LuSb2O4I (space group No. 123) / r2SCAN shifted to the HSE06 gap / refractive index at 589 nm (across c) 2.99 / refractive index at 589 nm (along c) 2.79
Sr2MgH6 (space group P-3m1) / r2SCAN shifted to the HSE06 gap / refractive index at 589 nm (across c) 2.08 / refractive index at 589 nm (along c) 2.11